Computed values

Hf3Si3N8 [R3], Se substituting for N (next to 3 Si), 1 in 16 | DFT (PBE) | lattice constant a 9.911 Å | lattice constant c 6.419 Å | mean distance from the doped site to its 3 nearest neighbours 2.434 Å | change in volume per atom 9.772 %
Sb$_{2}$Se$_{2}$Te, bromine replacing tellurium in a sheet, in-plane ε$_{xx}$ = ε$_{yy}$ = +1.5%, 1/7 substitution | DFT (PBE) | lattice constant a 4.209 Å | height between the outermost atoms 6.887 Å | mean distance from the doped site to its 3 nearest neighbours 3.094 Å | change in area per atom 0.000 %
BiSbTe$_{3}$, arsenic replacing tellurium (next to 2 Bi and 4 Sb) in a sheet, with 16.7% arsenic | DFT (PBE) | lattice constant a 4.312 Å | lattice constant b 7.449 Å | height between the outermost atoms 7.473 Å | mean distance from the doped site to its 6 nearest neighbours 3.032 Å | change in area per atom -3.029 %
monoclinic In$_{3}$Ga$_{3}$Se$_{5}$Te [Cm, no. 8] | r2SCAN+D3(BJ) | lattice constant a 20.22 Å | lattice constant b 3.936 Å | lattice constant c 9.500 Å | density 5.315 g/cm³ | mean distance to the nearest neighbour 2.522 Å | β of the conventional cell 117.2 °
Hf2Zr3N5 [C2/m] | DFT (PBE) | lattice constant a 10.76 Å | lattice constant b 3.224 Å | lattice constant c 7.925 Å | β of the conventional cell 119.6 °
wurtzite BP [P63mc] | DFT (PBE) | lattice constant a 3.198 Å | lattice constant c 5.303 Å | density 2.954 g/cm³ | mean distance to the nearest neighbour 1.963 Å | shortest distance between two atoms 1.963 Å; vs observed: BP (F-43m): density 2.9 g/cm³
orthorhombic Ga$_{3}$PAs$_{2}$ [Imm2, no. 44], sulfur replacing phosphorus, substituted fraction x = 1/5 | DFT (PBEsol) | lattice constant a 3.984 Å | lattice constant b 11.86 Å | lattice constant c 5.594 Å | mean distance from the doped site to its 4 nearest neighbours 2.455 Å | change in volume per atom 1.258 %
tetragonal Fe$_{2}$CoAl [P4/mmm, no. 123] | DFT (PBEsol) | lattice constant a 2.701 Å | lattice constant c 6.211 Å | density 7.241 g/cm³ | mean distance to the nearest neighbour 2.437 Å | shortest distance between two atoms 2.412 Å
Pt5NiSi3 [Amm2] | DFT (PBEsol) | lattice constant a 3.485 Å | lattice constant b 11.26 Å | lattice constant c 6.396 Å | density 14.79 g/cm³ | mean distance to the nearest neighbour 2.390 Å | shortest distance between two atoms 2.335 Å
CuPt-ordered InP$_{0.5}$As$_{0.5}$ | DFT (PBEsol) | lattice constant a 4.222 Å | lattice constant c 20.70 Å | density 5.231 g/cm³ | mean distance to the nearest neighbour 2.566 Å | shortest distance between two atoms 2.544 Å
Mo2WS5Se [P3m1], V substituting for W, 1 in 4 | PBE+D3(BJ) | lattice constant a 3.179 Å | lattice constant c 17.90 Å | mean distance from the doped site to its 6 nearest neighbours 2.359 Å | change in volume per atom -1.144 %
orthorhombic InAl$_{4}$P$_{3}$As$_{2}$ [Imm2, no. 44], zinc replacing aluminum (site 3 of 4), substituted fraction x = 1/12 | r2SCAN meta-GGA | lattice constant a 3.959 Å | lattice constant b 3.993 Å | lattice constant c 28.26 Å | mean distance from the doped site to its 4 nearest neighbours 2.397 Å | change in volume per atom -0.140 %
tetragonal Hf$_{4}$N$_{3}$ [I4/mmm, no. 139], bismuth replacing hafnium (5-fold site), with 25% bismuth | DFT (PBEsol) | lattice constant a 4.715 Å | lattice constant c 8.987 Å | mean distance from the doped site to its 5 nearest neighbours 2.506 Å | change in volume per atom 10.36 %
rhombohedral ordered SnS$_{1.5}$Se$_{0.5}$ [R-3m, no. 166], antimony replacing tin (next to 6 S), with 25% antimony | r2SCAN meta-GGA | lattice constant a 7.512 Å | lattice constant c 18.21 Å | mean distance from the doped site to its 6 nearest neighbours 2.645 Å | change in volume per atom 0.613 %
monoclinic ordered Hf$_{0.5}$Zr$_{0.5}$S$_{2}$ [P2/m, no. 10], chlorine replacing sulfur (next to 1 Hf and 2 Zr), at +2% equibiaxial strain parallel to the (100) plane ({0001} in the hexagonal setting), 1 of every 16 replaced | PBE+D3(BJ) | lattice constant a 5.726 Å | lattice constant b 3.694 Å | lattice constant c 6.394 Å | mean distance from the doped site to its 3 nearest neighbours 2.727 Å | change in volume per atom 0.518 %
trigonal WAlN$_{2}$ [P3m1, no. 156] | DFT (PBEsol) | lattice constant a 2.972 Å | lattice constant c 5.771 Å | density 8.986 g/cm³ | mean distance to the nearest neighbour 1.895 Å | shortest distance between two atoms 1.841 Å